Calculated properties

According to transition-state theory on r2SCAN+rVV10 (no better than guessing on published processes), the initial uptake of HfCl4 with no inhibitor on bare Cu(111) versus α-cristobalite SiO2(101) with 4.9 OCH3 per nm² (precursor gas at 10 Pa) (remark: this method missed its lab check on sticking probabilities; first steps on ideal surfaces, not a film's selectivity; the limits are for a further step that takes 1 s or no time; this approach missed its lab check on selectivity; uptake on methoxylated cristobalite may be too high) has a lower limit of log10 of the uptake rate on Cu(111) over that on methoxylated cristobalite (150 °C) of 7.7, a lower limit of log10 of the uptake rate on Cu(111) over that on methoxylated cristobalite (250 °C) of 4.3, a lower limit of log10 of the uptake rate on Cu(111) over that on methoxylated cristobalite (350 °C) of 2.0, a upper limit of log10 of the uptake rate on Cu(111) over that on methoxylated cristobalite (150 °C) of 24.5, a upper limit of log10 of the uptake rate on Cu(111) over that on methoxylated cristobalite (250 °C) of 23.4 and a upper limit of log10 of the uptake rate on Cu(111) over that on methoxylated cristobalite (350 °C) of 22.7.